Computed values

Q: What does r²SCAN+U give for MnHfO3 (space group R-3, no. 148)?
A: The highest Γ-point phonon frequency without LO–TO splitting is 656 cm^-1, the strongest IR peak intensity normalized to the sum of all IR intensities is 38 %, the integrated intensity of the strongest infrared band is 1644 km/mol per formula unit, the total IR intensity per unit volume is 71.31 km/mol per Å³ and the position of the strongest IR band is 279 cm^-1.

Task: estimate the r2SCAN result for CaPr2YZn2 (space group P4/mmm, no. 123).
Answer: highest Γ-point phonon frequency without LO–TO splitting 142 cm^-1, lowest optic-mode frequency ω_opt,min 51 cm^-1 and vibrational frequency of calcium moving in phase with its own copies 95 cm^-1